| compound | case | method | WBI(In–P_leaving) | intrinsic atomic orbital partial charge on the central indium atom [e] | leaving P atom charge (IAO) [e] |
|---|---|---|---|---|---|
| TS1 for H₃O⁺ acid hydrolysis of the In-P bond in In(OH)₂(H₂O)-PH₂, an InP cluster model, in water | 3 further explicit waters, etchant at 1 mol/L, hydrolysis; at this point: 3 H transfers | ωB97M-V/SMD//B3LYP-D4 | 0.74 | 1.44 | -0.04 |